Zr2CoGa3 (P63/mmc)
functional: r2SCAN
product of resistivity and electron mean free path along the least favourable axis: 27.2 ×10⁻¹⁶ Ω m²
spin polarisation of the current: 40 %

trigonal AcSiBO5 (P3_121, no. 152)
functional: r2SCAN
valence-band separation Ev1 − Ev2: 0.38 eV

monoclinic BiPmK2Se4 (P2/m, no. 10)
functional: HSE06
remark: 4f levels left out
calculated Eg (direct): 2.56 eV

tetragonal Pt2PdSc3 (P4/mmm, no. 123)
functional: r2SCAN
spectral position of the reflectivity minimum: 440 nm
reflectance at the dip minimum: 15 %